{"formula": "thermal ALD of Ru on Ru(0001) using Ru(Me-amd)2(CO)2 and H2O", "case": "doses: 10 Pa for 2 s then 100 Pa for 10 s, with 5 s purges, Me-amd: N,N'-dimethylacetamidinate", "xc": "a mean-field microkinetic model on optB88-vdW//rev-vdW-DF2 (worse than guessing on published processes)", "remark": "this model missed its lab check; the model has no sink for the precursor's carbon, so any that stays limits growth", "T_min of the ALD window (scan range 50–400 °C) [°C]": 300}
{"formula": "Mo(η3-C3H5)Cp(CO)2/purge/N2O/purge sequence for thermal ALD of Mo on Mo(110)", "case": "doses: 10 Pa for 2 s then 100 Pa for 10 s, with 5 s purges", "xc": "a mean-field microkinetic model on optB88-vdW//rev-vdW-DF2 (worse than guessing on published processes)", "remark": "this model missed its lab check; the precursor already loosens a ligand as it lands; the model has no sink for the precursor's carbon, so any that stays limits growth; saturation is unsure, as dense layers rebuild the surface", "T_min of the ALD window (scan range 50–400 °C) [°C]": 400}
{"formula": "thermal ALD of Rh on Rh(211) from Rh(cod)Cp, then HCOOH", "case": "doses: 10 Pa for 2 s then 100 Pa for 10 s, with 5 s purges, cod: 1,5-cyclooctadiene", "xc": "a mean-field microkinetic model on optB88-vdW//rev-vdW-DF2 (worse than guessing on published processes)", "remark": "this model missed its lab check; every site acts as a step edge in the model; the precursor already loosens a ligand as it lands; the model has no sink for the precursor's carbon, so any that stays limits growth; near this end, the cycles swing, perhaps falsely, and their mean is taken", "T_min of the ALD window (scan range 50–400 °C) [°C]": 375}
{"formula": "thermal ALD of Ir on Ir(111) from Ir(MeCp)(chd), then O2, then NH3", "case": "doses: 10 Pa for 2 s then 100 Pa for 10 s then 100 Pa for 10 s, with 5 s purges, chd: 1,3-cyclohexadiene", "xc": "a mean-field microkinetic model on optB88-vdW//rev-vdW-DF2 (worse than guessing on published processes)", "remark": "this model missed its lab check; the model has no sink for the precursor's carbon, so any that stays limits growth", "T_min of the ALD window (scan range 50–400 °C) [°C]": 125}